DFT results

## amorphous SiO2 with 4.1 OH per nm², reaction O-H* + HfCl4 → O-HfCl3* + HCl at a full inhibitor layer of trimethoxy(phenyl)silane (bound by SiPh(OMe)3 + H* → SiC8H11O2* + CH4O; 2.1 per nm²), less one molecule per cell,, 1.45 nm² cell, gas at 10 Pa
transition-state theory on HSE06-D3(BJ)//r²SCAN+rVV10 results
remark: not checked against measurements; one patch of a glass that a learned potential made; the reference layer relaxed to a lower form; the slab has a lower form; with estimated vibrations
lg(r_net / s⁻¹) per site, competing pathways excluded, T = 150 °C: 3.5
lg(r_net / s⁻¹) per site, competing pathways excluded, T = 250 °C: 4.1
lg(r_net / s⁻¹) per site, competing pathways excluded, T = 350 °C: 4.0